{"formula": "amorphous SiO2 with 4.1 OH per nm²", "case": "reaction O-H* + Al(iBu)3 → O-Al(iBu)2* + isobutane (Al(iBu)3 = triisobutylaluminium), 1.45 nm² cell", "xc": "HSE06-D3(BJ)//r²SCAN+rVV10", "remark": "r2SCAN+rVV10 missed its lab check on barriers; one patch of a glass that a learned potential made; the reference surface relaxed to a lower form; the slab has a lower form", "transition-state energy (relative to the separated reactants) [eV]": -1.10}
{"formula": "C", "sg": "Fd-3m", "case": "Na on C's site, neutral, 3 unpaired electrons", "xc": "r²SCAN + T-matrix and Boltzmann transport", "remark": "this method missed its lab check; leaves out scattering by the defect's spin or reorientation; rough, as a distortion around the defect is nearly unstable", "lattice thermal conductivity at 300 K (1e17 defects/cm³) [W/(m K)]": 2270, "lattice thermal conductivity at 300 K (1e18 defects/cm³) [W/(m K)]": 2120, "lattice thermal conductivity at 300 K (1e19 defects/cm³) [W/(m K)]": 1510, "lattice thermal conductivity at 300 K (1e20 defects/cm³) [W/(m K)]": 525}
{"formula": "SrZrO3 (perovskite)", "case": "epitaxial (110) film, in-plane biaxial strain of +2%, orthorhombic Pnma", "xc": "DFT (PBEsol)", "remark": "not checked against measurements", "lowest zone-center optical phonon (20-atom cell, no LO-TO splitting) [cm-1]": 93, "highest zone-center optical phonon (20-atom cell, no LO-TO splitting) [cm-1]": 756}
{"formula": "dissociation step *RuO3(OH) → *RuO3 + *OH on the (10-11) facet of Ru", "xc": "harmonic transition-state theory on r²SCAN+rVV10//rev-vdW-DF2", "remark": "the same calculation in rev-vdW-DF2 missed its lab check on barriers; a bond is so stretched that an adsorbate may be little more than its pieces", "log10 of the forward rate constant in s⁻¹ (200 °C)": 8.4, "log10 of the forward rate constant in s⁻¹ (300 °C)": 9.3, "log10 of the forward rate constant in s⁻¹ (400 °C)": 10.0}
{"formula": "underdense amorphous InGaZnO4 of density 5.53 g/cm³", "case": "In atom (bonded to 4 O and 1 H; to 5 O without the defect; 2.18 Å from the defect) at an O vacancy holding one H (charge -1; as H on metal; the missing O was bonded to 3 In and 1 Zn; nearest metals In at 1.7 Å, Zn at 2.0 Å, In at 2.5 Å, In at 2.7 Å and In at 2.8 Å)", "xc": "LAK on r²SCAN geometries", "remark": "such values missed their lab check, which had only other elements; a learned potential made the glass; it may ionize in a larger cell; metals trap two of the electrons, and in HSE06 such forms are almost never as stable as charge +1", "quadrupole coupling C_Q of ¹¹⁵In [MHz]": -259}
{"formula": "SiH3(NiPr2)/Si(100) adsorption system, bare p(2×2) substrate with buckled dimers", "case": "molecular adsorption, coverage 0.85 nm⁻²", "xc": "r²SCAN+rVV10", "remark": "at best metastable, as a reacted form is lower in r2SCAN+rVV10", "deformation energy of the surface [eV]": 0.11, "deformation energy of the adsorbate [eV]": 0.25, "interaction energy of the deformed adsorbate and surface [eV]": -1.51, "nonlocal dispersion term of the adsorption energy [eV]": -0.41}
{"formula": "tetragonal (P42/nmc) Hf0.5Zr0.5O2:Ga with Ga at a cation-site fraction of 6.25% and compensating V_O at an O-site fraction of 1.56%", "case": "epitaxially strained to the (001) plane of the polar phase at -2% biaxial strain, in its own lowest-energy orientation, single Hf15Zr15Ga2O63 SQS", "xc": "r²SCAN+rVV10", "remark": "the tetragonal cell is distorted, and is tetragonal only on average", "mean Bader charge of Ga [e]": 1.99, "mean Bader charge of Hf [e]": 2.73, "mean Bader charge of Zr [e]": 2.69, "mean Bader charge of O [e]": -1.35}
{"formula": "the (331)[1-10] symmetric tilt grain boundary in rutile SnO2", "xc": "r2SCAN meta-GGA", "remark": "from thin grains and few k-points, so it can be tenths of an eV off; the two grains' band edges are offset, which narrows the gap; a lower structure may exist", "highest occupied level relative to the bulk valence band maximum [eV]": 0.26, "lowest empty level relative to the bulk conduction band minimum [eV]": -0.01}
{"formula": "CaZrO3 (perovskite)", "case": "P21/m film in (001) orientation, strained -3% along both in-plane directions", "xc": "r²SCAN+rVV10", "remark": "not checked against measurements", "mean bond length of Ca [Å]": 2.397, "shortest bond of Ca [Å]": 2.267, "effective coordination number of Ca": 6.3, "largest displacement of Ca from its ideal site [Å]": 0.33, "mean bond length of Zr [Å]": 2.077, "shortest bond of Zr [Å]": 2.050}
{"formula": "substitutional Ta on one Si site 6.1 Å below the Si-terminated CoSi2(111) surface", "xc": "BEEF-vdW on rescaled rev-vdW-DF2 geometries", "remark": "the same calculation in rev-vdW-DF2 missed its lab check on pure metals; the thin clean slab is slightly more stable with its upper planes slid", "substitution energy (Ta taken from solid Ta, Si returned to solid Si) [eV]": 0.57}
{"formula": "2H-molybdenum ditelluride", "sg": "P63/mmc, no. 194", "case": "Sn replacing Te, μ_i = μ_i(pure element) for every species", "xc": "HSE06 hybrid DFT", "remark": "not checked against measurements", "formation energy with Fermi level in mid gap [eV]": 1.99, "most stable charge with Fermi level in mid gap [e]": 0.00, "formation energy with Fermi level at valence band top (charge 0) [eV]": 1.99, "formation energy with Fermi level at valence band top (charge -1) [eV]": 2.68, "formation energy with Fermi level at valence band top (charge -2) [eV]": 3.64}
{"formula": "tetragonal (P42/nmc) HfO2:Be with Be at a cation-site fraction of 6.25% and compensating V_O at an O-site fraction of 3.12%", "case": "fully relaxed, single Hf30Be2O62 SQS", "xc": "DFT (PBEsol)", "remark": "the same calculation in r2SCAN+rVV10 missed its lab check; the tetragonal cell is distorted, and is tetragonal only on average", "mean static permittivity (at fixed strain)": 34.8, "lowest principal static permittivity (at fixed strain)": 22.1, "middle principal static permittivity (at fixed strain)": 32.1, "highest principal static permittivity (at fixed strain)": 50.3}
{"formula": "F-adsorbed NiSi(010) (10.6 atoms/nm² on the bare surface, Pnma setting with b shortest)", "case": "removal of one surface atom as SiF4(g), 1.13 nm² slab cell", "xc": "RPBE//r²SCAN+rVV10", "remark": "not checked against measurements; a rebuilt layer, which a real surface needn't reach; an upper bound; the starting surface has a lower form", "removal energy (at the easiest site found, with any ligands taken from the surface) [eV]": -0.06}
{"formula": "MgO", "sg": "Fm-3m", "case": "Fe on Mg's site", "xc": "DD-RSH-CAM", "remark": "this method missed its lab check on levels", "zero phonon line (hole capture at charge 0) [eV]": 4.69, "relaxation energy (hole capture at charge 0) [eV]": 1.36, "mean phonon energy (hole capture at charge 0) [meV]": 77, "lower bound on the Huang Rhys factor (hole capture at charge 0)": 17.7, "classical barrier to nonradiative capture (hole capture at charge 0) [eV]": 2.04, "emission peak if radiative (hole capture at charge 0) [eV]": 3.33}
{"formula": "bare (110) face of molybdenum", "case": "reaction MoCl5 → MoCl4* + Cl* at a full inhibitor layer of 1-hexyne (bound by BuCCH → C6H9* + ½ H2; 5.9 per nm²), less one molecule per cell,, 1.54 nm² supercell, gas pressure 10 Pa", "xc": "transition-state theory on optB88-vdW//r²SCAN+rVV10", "remark": "not checked against measurements; from a constrained structure, not a true saddle; the adsorbed precursor is ionized, so this holds only at about one per cell; the inhibitors move aside, over an unknown barrier; the rate leaves out the wait in a deeper state, so may be far too fast; the top may be a constrained point on the way into the layer; with estimated vibrations", "Arrhenius activation energy of the reaction from the adsorbed state (400 °C) [eV]": 0.74, "log10 of the rate constant of the reaction from the adsorbed state in s⁻¹ (400 °C)": 6.6, "log10 of the forward rate per site in s⁻¹, ignoring the reverse reaction (400 °C)": 2.8}
{"formula": "amorphous HfO2 with 6.7 OH per nm²", "case": "reaction C6H13S* → C6H12 + S* + H* at a full inhibitor layer of hexanethiol (bound by HexSH + OH* → C6H13S* + H2O; 4.2 per nm²), 1.19 nm² cell", "xc": "transition-state theory on rev-vdW-DF2//r²SCAN+rVV10", "remark": "r2SCAN+rVV10 missed its lab check on layers' densities and losses; one patch of a glass that a learned potential made; the loss may only thin the layer; with estimated vibrations", "log10 of the net rate per site in s⁻¹, ignoring competing reactions (150 °C)": -10.3, "log10 of the net rate per site in s⁻¹, ignoring competing reactions (250 °C)": -5.8, "log10 of the net rate per site in s⁻¹, ignoring competing reactions (350 °C)": -2.8, "log10 of the net rate per site in s⁻¹, ignoring competing reactions (450 °C)": -0.6}
{"formula": "[Sr(H2O)9]²⁺(aq) + F⁻(aq) ⇌ [SrF(H2O)7]⁺(aq) + 2 H2O", "xc": "ωB97M-V/SMD//B3LYP-D4 with no outer waters", "remark": "this method missed its lab check; the method's mean absolute error on like measurements is 8.1 log units", "log10 of the binding constant at 25 °C": 10.8, "standard Gibbs energy of reaction at 25 °C [kJ/mol]": -61.6}
{"formula": "TiN (100), bare", "case": "reaction [C2H5S]* + Ru(tmm)(CO)3 → [C2H5S]Ru(tmm)(CO)2* + CO (Ru(tmm)(CO)3 = tricarbonyl(trimethylenemethane)ruthenium) at a full inhibitor layer of ethanethiol (bound by EtSH → C2H5S* + ½ H2; 5.0 per nm²), less one molecule per cell,, in-plane cell area 1.78 nm²", "xc": "optB88-vdW//r²SCAN+rVV10", "remark": "not checked against measurements", "reaction energy (from the separated reactants to the adsorbed products) [eV]": 0.32}
{"formula": "4H-SiC", "sg": "P63mc", "case": "Er on Si's site, 4H polytype, quasi-cubic (k) Si site, charge -1, no free-carrier scattering, averaged over directions", "xc": "HSE06 (partly with r²SCAN force constants) + T-matrix and Boltzmann transport", "remark": "the same calculation in r2SCAN missed its lab check on dopants that give free carriers; the defect's scattering is probably a little low; from a small supercell, whose images affect the defect strongly", "threshold defect concentration (lowering the lattice thermal conductivity at 300 K by 10%) [cm⁻³]": 1.5e+18, "threshold defect concentration (lowering the lattice thermal conductivity at 300 K by 50%) [cm⁻³]": 2.8e+19}
{"formula": "unsupported (111) nanosheet comprising 3 cationic layers of orthorhombic Pca21-Hf0.5Zr0.5O2", "case": "polar axis: c, ordering: alternate Hf and Zr planes, adsorbate loading per face: 4 H2O per 45 Å²", "xc": "r²SCAN+rVV10", "remark": "not checked against measurements", "mean cation Bader charge in cation layer 1 (counted from the polarization's positive face) [e]": 2.67, "mean cation Bader charge in cation layer 2 (counted from the polarization's positive face) [e]": 2.67, "mean cation Bader charge in cation layer 3 (counted from the polarization's positive face) [e]": 2.69}
{"formula": "O adsorbed on clean Rh(100), coverage 7.0 nm⁻²", "case": "1.15 nm² slab cell", "xc": "r²SCAN+rVV10", "remark": "its electronic state is in doubt", "mean Bader charge before the modification (surface Rh bonded to 1 O of the added atoms) [e]": -0.04, "mean Bader charge after the modification (surface Rh bonded to 1 O of the added atoms) [e]": 0.29, "mean length of the intact back bonds to Rh before the modification (surface Rh bonded to 1 O of the added atoms) [Å]": 2.650, "mean length of the intact back bonds to Rh after the modification (surface Rh bonded to 1 O of the added atoms) [Å]": 2.691}
{"formula": "InAs (F-43m) with Ge on 3.12% of the In sites (5.6×10²⁰ cm⁻³)", "case": "periodic array of neutral dopants, at the undoped r2SCAN+rVV10 lattice", "xc": "r2SCAN meta-GGA", "remark": "not checked against measurements", "change from spin-orbit coupling in the Fermi level's depth in the band (undoped host with as many electrons in rigid bands) [eV]": -0.003}
{"formula": "polar orthorhombic (Pca21) ZrO2", "case": "stress-free, uniform polarization reversal through the tetragonal structure", "xc": "HSE06 on r²SCAN+rVV10 geometries", "calculated band gap (at the transition state) [eV]": 5.80}
{"formula": "unimolecular decomposition AlClBr2⁻ → Br + AlClBr⁻ in vacuum", "xc": "ωB97M-V//ωB97X-D3(BJ)", "remark": "not checked against measurements", "dissociation energy at 0 K [eV]": 3.07}